{"formula": "Ir", "sg": "Fm-3m", "case": "cleavage through a sheet of Sn on Ir sites in the (111) plane, 3.91 Sn per nm² or 1 per 4 primitive cells of the plane, neutral cell, cut between atomic planes 2.22 Å apart", "xc": "r2SCAN+rVV10 on r2SCAN geometries", "remark": "the same calculation in r2SCAN missed its lab check", "change in relaxed cleavage energy per tin atom (energy of segregation from the crystal to the cleaved surface, negative means embrittlement) [eV]": -1.81, "change in relaxed work of separation ΔW_sep/W_sep,0 relative to the pure crystal [%]": -19.3}